[PBEsol] SnO2, nanosheet: direction-averaged hole mass m_h (harmonic mean) = 3.544 m_e
[LDA] Ga2AlN3 in P3m1: direction-averaged hole mass m_h (harmonic mean) = 0.450 m_e
[optB88-vdW] antifluorite Na2O, under +1.5% shear between [001] and [110] (remark: doubtful): direction-averaged hole mass m_h (harmonic mean) = 1.356 m_e
[r²SCAN+D3(BJ)] Cd5ZnS2Se4 in P3m1: direction-averaged hole mass m_h (harmonic mean) = 0.368 m_e
[PBEsol] HfWO5 in Pmn21, -1.5% axial strain along [100] at fixed cross-section (remark: doubtful): direction-averaged hole mass m_h (harmonic mean) = 1.540 m_e
[PW91] Cs2MoLiF6 in Fm-3m (remark: doubtful): direction-averaged hole mass m_h (harmonic mean) = 8.070 m_e
[PBEsol] CdF2, nanosheet: direction-averaged hole mass m_h (harmonic mean) = 1.665 m_e
[PBEsol] defect chalcopyrite CdGa2Se4 in I-4: direction-averaged hole mass m_h (harmonic mean) = 0.273 m_e